First-principles data

Calculations on the reaction N-SiH(NMe2)2* + N2H4 → N-SiH(NMe2)(NHNH2)* + HNMe2 (co-reactant's ligand exchange; following N-H* + SiH(NMe2)3 → N-SiH(NMe2)2* + HNMe2; the grafted Si is bonded to one NH of the surface) on β-Si3N4 (0001) surface with NH2 and NH densities of 6.0 and 6.0 nm⁻², respectively (in-plane supercell area 1.50 nm²) with transition-state theory on HSE06-D3(BJ)//r2SCAN+rVV10 (remark: r2SCAN+rVV10 missed its lab check on barriers; a higher saddle may lie on the way) yield a log10 k (s⁻¹) for barrier crossing from the adsorbed state, 300 °C of -1.5 and a log10 k (s⁻¹) for barrier crossing from the adsorbed state, 400 °C of 0.5.